DFT results

When a free-standing (010) film of 6 cation layers cut from monoclinic (P21/c) HfO2 (in-plane lattice relaxed, with areas as cut, bare) is calculated with r2SCAN+rVV10 (remark: not checked against measurements), the layer-averaged cation Bader charge (cation layer 1 from the surface, mean of top and bottom) is 2.60 e, the layer-averaged cation Bader charge (cation layer 2 from the surface, mean of top and bottom) is 2.64 e and the layer-averaged cation Bader charge (cation layer 3 from the surface, mean of top and bottom) is 2.65 e.
When a T-phase (P42/nmc) Hf0.5Zr0.5O2 (001) film with 6 layers of metal ions and vacuum on both sides (indices in the a, b, c = 3.6, 3.6, 5.2 Å setting, Hf/Zr alternating plane by plane, after adsorption of 1 HCl per side per 26 Å² cell) is calculated with r2SCAN+rVV10 (remark: not checked against measurements; the film left that phase as it relaxed, and what it became depends on the search), the layer-averaged cation Bader charge (cation layer 1 from the surface, mean of top and bottom) is 2.61 e, the layer-averaged cation Bader charge (cation layer 2 from the surface, mean of top and bottom) is 2.66 e and the layer-averaged cation Bader charge (cation layer 3 from the surface, mean of top and bottom) is 2.66 e.
We ran r2SCAN+rVV10 on a substrate-free ZrO2 film 6 cation layers thick, cut parallel to the (100) plane of the monoclinic P21/c crystal (each face with 2 extra O in peroxide form per 28 Å² surface cell) (remark: not checked against measurements) and found that its layer-averaged cation Bader charge (cation layer 1 from the surface, mean of top and bottom) is 2.60 e, its layer-averaged cation Bader charge (cation layer 2 from the surface, mean of top and bottom) is 2.67 e and its layer-averaged cation Bader charge (cation layer 3 from the surface, mean of top and bottom) is 2.67 e.